Computed values

r²SCAN gives a (11-20)-oriented film of LaRhGe (slab thickness of about 8 Å, indexed in the ordered cell, Ge atoms nearest the surface replaced with Sn) an electron work function of 3.99 eV.
HISS predicts that the (110) surface plane of CoAgCu₄ (#99) (7.3 Å slab) has an electron work function of 4.16 eV.
PBEsol gives the (100) surface plane of Pt₂Pd₃Zn₂ (#12) (4.4 Å slab) an electron work function of 4.86 eV.
HSE06 predicts that the (0001) surface plane of Mg₄Zn₃ (#176) (9.2 Å slab) has an electron work function of 3.86 eV.
r2SCAN+SOC gives the (11-20) surface plane of PtPd₅ (#187) (6.8 Å slab) an electron work function of 4.78 eV.
PBEsol predicts that the (101) surface of TiAu2 (I4/mmm) (12.7 Å film) has an electron work function of 5.06 eV.
MS-B86bl gives a (110) film of Pd3Te (about 14 Å thick, with Zr for the outermost Pd) (remark: doubtful: the cells may differ in a second way, such as a distortion that only some of them made, so their differences needn't come from the stated change) an electron work function of 4.37 eV.
LDA predicts that the (100) surface of Ta3NbV (C2/m) (19.8 Å film) has an electron work function of 3.62 eV.
vdW-DF3-opt2 gives the (110) surface plane of TaAuAg (#129) (8.1 Å slab) an electron work function of 4.79 eV.
r²SCAN predicts that the (11-20) surface plane of InGaAs₂ (#166) (9.6 Å slab) has an electron work function of 4.82 eV.
r2SCAN+D3(BJ) predicts that P replacing Se (P_Se) (next to 3 Pd) in a sheet of PdSnSe₃ (sublattice concentration 1/12) has an electron work function of 5.34 eV.
HSE06 predicts that the (010) surface plane of La₃Rh₂In₃ (#12) (7.2 Å slab) has an electron work function of 3.33 eV.